non-crystalline InGaZnO4 formed by cooling at 3 kelvin per picosecond, O atom (bonded to 1 In, 1 Ga and 1 Zn; 3.64 Å from the defect) at an O vacancy (charge +2; the missing O was bonded to 2 In, 1 Ga and 1 Zn; nearest metals In at 2.4 Å, In at 2.5 Å, Zn at 2.5 Å, Ga at 2.9 Å and Ga at 3.4 Å) by LAK on r2SCAN geometries (remark: such values missed their lab check; a learned potential made the glass) -> C_Q(¹⁷O) 4.12 MHz